DFT results

With HSE06, we obtain for the (100) surface of CaInN (space group P4/nmm) (10.9 Å film) a DOS within ~0.2 eV of EF of 0.115 states/eV per atom.

Calculations on ordered Na0.75Li0.25S (space group C222) with HSE06 yield a calculated Eg of 2.59 eV.

Calculations on a neutral S vacancy (next to 2 Sn and 1 Ti) in TiSnTaS6 (space group Cm) (27-atom cell, from the pure elements) with r2SCAN (remark: doubtful: it includes the strain energy of another functional's geometry) yield a defect formation enthalpy ΔHf of 1.36 eV.

With HSE06, we obtain for a neutral Rb vacancy defect (Vac_Rb) in RbMg4Sb3 (rubidium magnesium antimonide) (space group P4/mmm) (vs. pure elements, 32 atoms/cell) (remark: doubtful: it includes the strain energy of another functional's geometry) a defect formation enthalpy ΔHf of 2.87 eV.

With PBEsol, we obtain for Sn4GeSiC2 (space group Pm) a formation enthalpy of 0.58 eV/atom.

Calculations on intermetallic Mg3Y3PtPd2 (10-10) (space group P-62m) (12.6 Å thick layer) with HSE06 yield a work function Φ of 3.06 eV.

With BEEF-vdW, we obtain for a Ge-on-Si substitution (Ge_Si) (next to 3 Fe) in Zr3FeSi3 (zirconium iron silicide) (space group C2/m) (1/18 substitution) (remark: doubtful: it includes the strain energy of another functional's geometry) a substitution energy of 0.69 eV.

With r²SCAN+rVV10, we obtain for intermetallic V7Cr (100) (space group I4/mmm) (6.2 Å thick layer) a surface formation energy of 3.05 J/m².